First-principles data

| Formula | Case | Functional | Remark | Site-averaged In 3d CLS (8 In sites, site BE minus mean In BE in the defect-free film) [eV] | Lower end of the range of In 3d binding-energy shifts ΔE_b at 8 In sites (zero at the In mean of the film without defects) [eV] | Shift in In 3d core-electron binding energy (ΔCEBE) from the In average of the film without defects, maximum of 8 indium sites [eV] | Site-averaged Zn 2p CLS (8 Zn sites, site BE minus mean Zn BE in the defect-free film) [eV] | Lower end of the range of Zn 2p binding-energy shifts ΔE_b at 8 Zn sites (zero at the Zn mean of the film without defects) [eV] | Shift in Zn 2p core-electron binding energy (ΔCEBE) from the Zn average of the film without defects, maximum of 8 zinc sites [eV] |
|---|---|---|---|---|---|---|---|---|---|
| amorphous phase of In-Ga-Zn-O with 5:1:6 cation stoichiometry | metal atom (of those within 4 Å) whose 1s level changes most at interstitial H (charge +1) | LAK ΔSCF on r2SCAN geometries | not checked against measurements; a learned potential made the glass; without the cell's charged background, about 0.2 eV higher per unit of positive charge; some sites include a lasting rearrangement of the glass | 0.42 | 0.08 | 0.97 | 0.17 | -0.58 | 0.61 |